RPBE gives interstitial C at the asymmetric 53° grain boundary (12 -10 -2 3)/(-4 -6 10 13) in hcp Ru (site ranked 104 of 123 from the most stable by a learned potential, 0.77 solute atoms per nm²) (remark: not checked against measurements) a segregation energy from its most stable site in bulk Ru (negative if bound) of 0.22 eV.